formula  space group  method  result
LiSr$_2$NH$_2$  Pnma, No. 62  r2SCAN shifted to the HSE06 gap  refractive index at 589 nm (along a) 2.40; refractive index at 589 nm (along b) 2.26; refractive index at 589 nm (along c) 2.36
RbPbTiCl$_6$  P1, No. 1  r2SCAN+U+rVV10 shifted to the HSE06 gap  refractive index at 589 nm (at 15° from a) 1.91; refractive index at 589 nm (at 51° from b) 1.97; refractive index at 589 nm (at 27° from c) 2.01
Y$_4$C$_2$SeS  P$\bar{6}$m2, No. 187  r2SCAN shifted to the HSE06 gap  refractive index at 589 nm (across c) 3.09; refractive index at 589 nm (along c) 3.52
Cs$_2$PbF$_6$  P$\bar{3}$m1, No. 164  r2SCAN shifted to the HSE06 gap  refractive index at 589 nm (across c) 1.57; refractive index at 589 nm (along c) 1.55
Na2CuP2O7  C2/c  r2SCAN shifted to the HSE06 gap  refractive index at 589 nm (at 4° from c) 1.57; refractive index at 589 nm (nearly perpendicular to the bc plane) 1.60; refractive index at 589 nm (along b) 1.60
Na$_2$AlRh$_2$O$_6$  C2/m, No. 12  r2SCAN shifted to the HSE06 gap  refractive index at 589 nm (nearly perpendicular to the bc plane) 1.78; refractive index at 589 nm (at 9° from c) 1.86; refractive index at 589 nm (along b) 3.01
Sr$_3$CrSbO$_7$  I4mm, No. 107  r2SCAN+U shifted to the HSE06 gap  refractive index at 589 nm (across c) 1.98; refractive index at 589 nm (along c) 2.02
Ba2Ti3Ir4O18  P21/c  r2SCAN shifted to the HSE06 gap  refractive index at 589 nm (at 13° from c) 2.40; refractive index at 589 nm (along b) 2.75; refractive index at 589 nm (at 34° from a) 5.69
Na$_2$MgHfTe$_4$  P2/m, No. 10  r2SCAN+rVV10 shifted to the HSE06 gap  refractive index at 589 nm (nearly perpendicular to the ab plane) 3.10; refractive index at 589 nm (along b) 3.81; refractive index at 589 nm (at 6° from a) 4.10
Cs2NaCaCl5  Cmc21  r2SCAN+rVV10 shifted to the HSE06 gap  refractive index at 589 nm (along a) 1.65; refractive index at 589 nm (along b) 1.65; refractive index at 589 nm (along c) 1.63
CeOI2  R3m  r2SCAN+rVV10 shifted to the HSE06 gap  refractive index at 589 nm (across c) 2.47; refractive index at 589 nm (along c) 3.10
AcZnSnH  P3m1, No. 156  r2SCAN shifted to the HSE06 gap  refractive index at 589 nm (across c) 5.09; refractive index at 589 nm (along c) 3.87
C$_{13}$H$_{24}$N$_2$O  P2/c, No. 13  r2SCAN+rVV10 shifted to the HSE06 gap  refractive index at 589 nm (at 36° from c) 1.58; refractive index at 589 nm (along b) 1.66; refractive index at 589 nm (at 29° from a) 1.66
AlGeTe$_3$  P$\bar{3}$1m, No. 162  r2SCAN+rVV10 shifted to the HSE06 gap  refractive index at 589 nm (across c) 4.59; refractive index at 589 nm (along c) 3.42
K$_2$SrNp$_2$O$_7$  I4/mmm, No. 139  r2SCAN shifted to the HSE06 gap  refractive index at 589 nm (across c) 2.00; refractive index at 589 nm (along c) 1.98
Na$_2$PoO$_2$(OH)$_4$  C2/c, No. 15  r2SCAN+rVV10 shifted to the HSE06 gap  refractive index at 589 nm (at 42° from c) 1.78; refractive index at 589 nm (along b) 1.81; refractive index at 589 nm (at 37° from a) 1.83
MnHfF$_6$  C2/m, No. 12  r2SCAN+U+rVV10 shifted to the HSE06 gap  refractive index at 589 nm (along b) 1.49; refractive index at 589 nm (at 39° from a) 1.53; refractive index at 589 nm (at 51° from c) 1.56
Sr$_{11}$InSb$_9$  Iba2, No. 45  r2SCAN+rVV10 shifted to the HSE06 gap  refractive index at 589 nm (along a) 4.06; refractive index at 589 nm (along b) 4.69; refractive index at 589 nm (along c) 4.03
RbMnHP$_3$O$_{10}$  C2/c, No. 15  r2SCAN+U shifted to the HSE06 gap  refractive index at 589 nm (nearly perpendicular to the bc plane) 1.56; refractive index at 589 nm (along b) 1.67; refractive index at 589 nm (at 5° from c) 1.69
M'-type TaTbO4  -  r2SCAN shifted to the HSE06 gap  refractive index at 589 nm (at 15° from c) 2.02; refractive index at 589 nm (along b) 2.05; refractive index at 589 nm (at 22° from a) 2.15
BaPd$_2$F$_6$  I4/mmm, No. 139  r2SCAN shifted to the HSE06 gap  refractive index at 589 nm (across c) 2.56; refractive index at 589 nm (along c) 1.73
In$_3$VO$_7$  Cmcm, No. 63  r2SCAN shifted to the HSE06 gap  refractive index at 589 nm (along a) 2.44; refractive index at 589 nm (along b) 2.32; refractive index at 589 nm (along c) 2.73
Cs$_2$CaZn$_2$S$_4$  C2/m, No. 12  r2SCAN+rVV10 shifted to the HSE06 gap  refractive index at 589 nm (along c) 2.14; refractive index at 589 nm (along b) 2.18; refractive index at 589 nm (perpendicular to the bc plane) 2.20
UTl2NaS4  P2/m, no. 10  r2SCAN+rVV10 shifted to the HSE06 gap  refractive index at 589 nm (at 32° from a) 2.71; refractive index at 589 nm (along b) 2.91; refractive index at 589 nm (at 15° from c) 3.24